Simulation summary

formula	space group	case	theory	remark	result
LaTiNbO6	C2	F substituting for O (site 2 of 6), 1 in 24	SOGGA	-	M_tot per cell 0.999 μ_B; highest spin moment of any atom 0.475 μ_B
In2S3	-	Br dopant on a S site (site 3 of 3) in a sheet, 1 in 12	r2SCAN	doubtful	M_tot per cell 0.333 μ_B; highest spin moment of any atom 0.071 μ_B
Mg3Cd2ZnTe6	P-4m2, #115	Bi dopant on a Te site (site 2 of 3), 1 in 24	r²SCAN+rVV10	doubtful	M_tot per cell 1 μ_B; highest spin moment of any atom 0.323 μ_B
Na2BiSbO4	C2	N substituting for O (3-fold site), 1 in 16	WC	-	M_tot per cell 1 μ_B; highest spin moment of any atom 0.301 μ_B
Ag4Br3I	I-42m, #121	neutral Br vacancy (site 2 of 2), 32-atom cell	HSE06	doubtful	M_tot per cell 1 μ_B
Ba2AuN	R-3m, #166	Ge dopant on a N site, 1 in 13	HSE06+SOC	-	M_tot per cell 0.989 μ_B; highest spin moment of any atom 0.268 μ_B; maximum absolute m_orb over all atomic sites 0.001 μ_B
Li2TlI3	P-4m2, #115	Hg dopant on a Tl site, 1 in 4	HLE17	doubtful	M_tot per cell 0.333 μ_B; highest spin moment of any atom 0.084 μ_B
CaWO4	I41/a	Mn substituting for Ca, 25% Mn	r²SCAN+rVV10	-	M_tot per cell 5 μ_B; highest spin moment of any atom 4.583 μ_B
stishovite (SiO2)	P42/mnm	Na substituting for Si, 12.5% Na	LMBJ	-	M_tot per cell 3 μ_B; highest spin moment of any atom 0.483 μ_B
hexagonal GeO2	-	Mo dopant on a Ge site, 1 in 9	r2SCAN	-	M_tot per cell 2 μ_B
CdZn3Se2Te2	Amm2	Sb substituting for Te (next to 2 Cd and 2 Zn), 1 in 8	PBEsol	doubtful: the moment doesn't fit the electron count, so bands are partly filled on this k-mesh	M_tot per cell 0.625 μ_B; highest spin moment of any atom 0.128 μ_B
bixbyite In2O3	-	Ni dopant on an In site (site 1 of 2), 1 in 16	vdW-DF-cx	-	M_tot per cell 1 μ_B; highest spin moment of any atom 0.775 μ_B
M-type GdTaO4	-	Nb dopant on a Ta site, 1 in 4	r2SCAN	-	M_tot per cell 28 μ_B; highest spin moment of any atom 6.751 μ_B
WMoS2Se2	-	N substituting for S (next to 2 Mo and 1 W) in a sheet, 1 in 12	r2SCAN	-	M_tot per cell 1 μ_B; highest spin moment of any atom 0.237 μ_B
Li2HfBr6	P-31m, #162	neutral F interstitial, 27-atom cell	r²SCAN+D3(BJ)	-	M_tot per cell 1 μ_B; highest spin moment of any atom 0.428 μ_B
CuB2SnO6	P-1, #2	neutral Cu-on-B antisite, 30-atom cell	vdW-DF-cx	-	M_tot per cell 3 μ_B; highest spin moment of any atom 0.613 μ_B